[HSE06 hybrid DFT] CuAu-ordered GaAlAs2 [P-4m2], Pb on Al's site, an ordered alloy: r_min(Pb–As), charge state q = +1 = 2.64 Å, off-center displacement of Pb (charge state +1) = 0.02 Å, r_min(Pb–As), charge state q = -1 = 2.79 Å, off-center displacement of Pb (charge state -1) = 0.51 Å